Within r2SCAN+U, Ca₄Mn₂O₇(001) [Cmce] (top layer O, then Ca₂MnO₂) is found to have a surface energy per unit area of 0.80 J/m^2.